Ga1 Ge1 S3 (C2/m) by r2SCAN+rVV10 -> nearest-neighbour Ge–S distance 2.23 Å, shortest Ga–Ga bond length 2.41 Å
Mn2CoNi (P4/mmm) by r²SCAN -> nearest-neighbour Mn–Co distance 2.47 Å, nearest-neighbour Mn–Ni distance 2.52 Å
Ca3MgSn2 (Ibam) by r²SCAN -> nearest-neighbour Mg–Sn distance 3.04 Å, nearest-neighbour Ca–Sn distance 3.12 Å
Ca1 Cu1 Ga6 (P4/mmm) by r²SCAN -> shortest Ga–Ga bond length 2.42 Å, nearest-neighbour Cu–Ga distance 2.53 Å, nearest-neighbour Ca–Ga distance 3.29 Å
TbCuSi (P63/mmc) by r²SCAN -> nearest-neighbour Cu–Si distance 2.38 Å, nearest-neighbour Tb–Cu distance 3.05 Å
K2ZrTeSe2 (Cmcm) by r2SCAN+rVV10 -> nearest-neighbour Zr–Se distance 2.65 Å, nearest-neighbour Zr–Te distance 2.69 Å, nearest-neighbour K–Se distance 3.31 Å
Ru5PdGa6 (Immm) by r²SCAN -> nearest-neighbour Ru–Ga distance 2.56 Å, nearest-neighbour Pd–Ga distance 2.65 Å
La3CoGa2O9 (P-3m1) by r2SCAN+U -> nearest-neighbour Co–O distance 1.90 Å, nearest-neighbour Ga–O distance 1.92 Å, nearest-neighbour La–O distance 2.68 Å
SrCuV2O7 (Pnma) by r2SCAN+U -> nearest-neighbour V–O distance 1.61 Å, nearest-neighbour Cu–O distance 1.94 Å, nearest-neighbour Sr–O distance 2.53 Å
Am3 Br1 O4 (Cmcm) by r²SCAN -> nearest-neighbour Am–O distance 2.23 Å, nearest-neighbour Am–Br distance 3.20 Å
B2 K1 Nb1 O6 (Pmn2₁) by r²SCAN -> nearest-neighbour B–O distance 1.35 Å, nearest-neighbour Nb–O distance 1.79 Å, nearest-neighbour K–O distance 2.83 Å
Co3 Cr1 V2 (Cmmm) by r²SCAN -> nearest-neighbour V–Co distance 2.45 Å, nearest-neighbour Cr–Co distance 2.50 Å
Br4 Cs1 Cu1 K1 (P2₁/m) by r2SCAN+U+rVV10 -> nearest-neighbour Cu–Br distance 2.37 Å, nearest-neighbour K–Br distance 3.26 Å, nearest-neighbour Cs–Br distance 3.56 Å
NaBr3 (Pnma) by r2SCAN+rVV10 -> shortest Br–Br bond length 2.48 Å, nearest-neighbour Na–Br distance 2.92 Å
Br6 Fr2 La1 Na1 (Fm3̄m) by r2SCAN+rVV10 -> nearest-neighbour Na–Br distance 2.85 Å, nearest-neighbour La–Br distance 2.90 Å, nearest-neighbour Fr–Br distance 4.07 Å
Cu3 Zn2 (C2/m) by r²SCAN -> nearest-neighbour Cu–Zn distance 2.53 Å